DFT results

Compound, Space group, Functional, Remark, Share of the equilibrium shape on its main form of face [%]
V12CuGe3, Pmmm, GGA-PBEsol, 64% if the elements aren't told apart, 22
intermetallic Sc5Zr5Ga6, Amm2, r²SCAN, 34% if the elements aren't told apart, 23
mercury cadmium selenide Hg4CdSe5, I-4m2, r²SCAN+rVV10, 60% if the elements aren't told apart, 32
intermetallic Mg2NiZn3, R-3m, r²SCAN+rVV10, 69% if the elements aren't told apart, 33